Simulation summary

Compound & Functional & Remark & Energy relative to the free gas (dissociated and chemisorbed) [eV] \\
\hline
one HCl molecule on free-standing graphene with a six-atom hole (one ring) & r2SCAN+rVV10 & r2SCAN+rVV10 missed its lab check on the few such cases measured; one such state, which may not be the lowest & -4.17 \\
one H2 molecule on free-standing monolayer 1H-MoS2 with two neighbouring S vacancies in the upper face & r2SCAN+rVV10 & r2SCAN+rVV10 missed its lab check on the few such cases measured; one such state, which may not be the lowest & -0.89 \\